Calculated properties

r2SCAN gives Ca₃Ni₂Ga₃ (Cmcm, No. 63) an elastic constant (C44) of 30.5 GPa, an elastic constant (C55) of 33.9 GPa and an elastic constant (C66) of 23.3 GPa.
r2SCAN predicts that Sc₄CoNi (C2/c, No. 15) (remark: elastically unstable) has an elastic constant (C46) of -3.0 GPa.
r2SCAN predicts that Ba₈PdPtAu₂ (P2/m, No. 10) has an elastic constant (C46) of 1.7 GPa.
r2SCAN gives LiTiO(PO4) (Pnma) an elastic constant (C11) of 155 GPa, an elastic constant (C12) of 66.6 GPa, an elastic constant (C13) of 67.6 GPa, an elastic constant (C22) of 306 GPa, an elastic constant (C23) of 71.9 GPa and an elastic constant (C33) of 168 GPa.
r²SCAN+rVV10 predicts that high-temperature trithallium lead pentabromide has an elastic constant (C11) of 26.1 GPa, an elastic constant (C12) of 25.4 GPa, an elastic constant (C13) of 17.3 GPa, an elastic constant (C33) of 35.6 GPa, an elastic constant (C44) of 9.1 GPa and an elastic constant (C66) of 10.7 GPa.
r2SCAN gives InTa₃S₆ (P6₃/mcm, No. 193) an elastic constant (C11) of 163 GPa, an elastic constant (C12) of 45.1 GPa, an elastic constant (C13) of 1.2 GPa, an elastic constant (C33) of 27.7 GPa and an elastic constant (C44) of 10.2 GPa.
r²SCAN+U predicts that LiBaCrF₆ (P2₁/c, No. 14) has an elastic constant (C46) of -3.2 GPa.
r²SCAN+rVV10 gives Y₄OsBr₄ (C2/c, No. 15) an elastic constant (C11) of 52.8 GPa, an elastic constant (C12) of 35.4 GPa, an elastic constant (C13) of 24.9 GPa, an elastic constant (C22) of 59.3 GPa, an elastic constant (C23) of 25.8 GPa and an elastic constant (C33) of 101 GPa.
r2SCAN gives Mg₄InGa (C2/m, No. 12) an elastic constant (C46) of 0.6 GPa.
r2SCAN gives YScMg2Ag4 (R-3m) an elastic constant (C11) of 118 GPa, an elastic constant (C12) of 56.4 GPa, an elastic constant (C13) of 55.6 GPa, an elastic constant (C33) of 107 GPa, an elastic constant (C44) of 23.6 GPa and an elastic constant (C14) of -9.3 GPa.
r2SCAN predicts that SrCa₈Ir₂ (C2/m, No. 12) has an elastic constant (C44) of 16.3 GPa, an elastic constant (C55) of 11.6 GPa, an elastic constant (C66) of 17.6 GPa, an elastic constant (C15) of -1.0 GPa, an elastic constant (C25) of -1.3 GPa and an elastic constant (C35) of 7.7 GPa.
r²SCAN+U predicts that SrV₃(BO₃)₄ (P1, No. 1) has an elastic constant (C45) of 18.5 GPa, an elastic constant (C46) of 0.6 GPa and an elastic constant (C56) of -6.2 GPa.